DFT (r2SCAN) predicts that LaMg3 (Fm-3m) has an interband imaginary permittivity ε″ at 0.5 eV of 2.9, an interband imaginary permittivity ε″ at 0.75 eV of 15, an interband imaginary permittivity ε″ at 1 eV of 26, an interband imaginary permittivity ε″ at 1.25 eV of 24, an interband imaginary permittivity ε″ at 1.5 eV of 20 and an interband imaginary permittivity ε″ at 2 eV of 32.

DFT (r2SCAN) predicts that Y2Ni4AgGe3 (P-4m2) has an interband imaginary permittivity ε″ at 3 eV of 8.2 and an interband imaginary permittivity ε″ at 5 eV of 7.1.

DFT (r2SCAN) predicts that Ca2Ag15In2 (R-3m) has an interband imaginary permittivity ε″ at 0.5 eV of 155, an interband imaginary permittivity ε″ at 0.75 eV of 77, an interband imaginary permittivity ε″ at 1 eV of 36, an interband imaginary permittivity ε″ at 1.25 eV of 21, an interband imaginary permittivity ε″ at 1.5 eV of 12 and an interband imaginary permittivity ε″ at 2 eV of 5.7.

DFT (r2SCAN) predicts that TiNi6Pd (P4/mmm) has an interband imaginary permittivity ε″ at 0.5 eV of 88, an interband imaginary permittivity ε″ at 0.75 eV of 59, an interband imaginary permittivity ε″ at 1 eV of 40, an interband imaginary permittivity ε″ at 1.25 eV of 43, an interband imaginary permittivity ε″ at 1.5 eV of 49 and an interband imaginary permittivity ε″ at 2 eV of 32.

DFT (r2SCAN) predicts that Sr2Cu4BiSb3 (P-4m2) has an interband imaginary permittivity ε″ at 0.5 eV of 28, an interband imaginary permittivity ε″ at 0.75 eV of 18, an interband imaginary permittivity ε″ at 1 eV of 11, an interband imaginary permittivity ε″ at 1.25 eV of 6.1, an interband imaginary permittivity ε″ at 1.5 eV of 4.1 and an interband imaginary permittivity ε″ at 2 eV of 7.5.

DFT (r2SCAN) gives Ni4Zn (R-3m) an interband imaginary permittivity ε″ at 0.5 eV of 106, an interband imaginary permittivity ε″ at 0.75 eV of 52, an interband imaginary permittivity ε″ at 1 eV of 44, an interband imaginary permittivity ε″ at 1.25 eV of 40, an interband imaginary permittivity ε″ at 1.5 eV of 30 and an interband imaginary permittivity ε″ at 2 eV of 21.

DFT (r2SCAN) predicts that CaCu4As3 (P4/mmm) has an interband imaginary permittivity ε″ at 3 eV of 12 and an interband imaginary permittivity ε″ at 5 eV of 7.7.

DFT (r2SCAN) predicts that Mg2Au4ZnSn (R-3m) has an interband imaginary permittivity ε″ at 0.5 eV of 96, an interband imaginary permittivity ε″ at 0.75 eV of 59, an interband imaginary permittivity ε″ at 1 eV of 44, an interband imaginary permittivity ε″ at 1.25 eV of 54, an interband imaginary permittivity ε″ at 1.5 eV of 38 and an interband imaginary permittivity ε″ at 2 eV of 23.

DFT (r2SCAN) predicts that La2RhPd (C2/m) has an interband imaginary permittivity ε″ at 0.5 eV of 25, an interband imaginary permittivity ε″ at 0.75 eV of 16, an interband imaginary permittivity ε″ at 1 eV of 24, an interband imaginary permittivity ε″ at 1.25 eV of 22, an interband imaginary permittivity ε″ at 1.5 eV of 20 and an interband imaginary permittivity ε″ at 2 eV of 22.

DFT (r2SCAN) gives Y2AuC (P63/mmc) an interband imaginary permittivity ε″ at 3 eV of 13 and an interband imaginary permittivity ε″ at 5 eV of 3.7.

DFT (r2SCAN) gives Y2Ni4IrAs3 (P-4m2) an interband imaginary permittivity ε″ at 3 eV of 11 and an interband imaginary permittivity ε″ at 5 eV of 8.4.

DFT (r2SCAN) predicts that Zr4PtZn3 (Pmm2) has an interband imaginary permittivity ε″ at 0.5 eV of 89, an interband imaginary permittivity ε″ at 0.75 eV of 55, an interband imaginary permittivity ε″ at 1 eV of 37, an interband imaginary permittivity ε″ at 1.25 eV of 28, an interband imaginary permittivity ε″ at 1.5 eV of 21 and an interband imaginary permittivity ε″ at 2 eV of 15.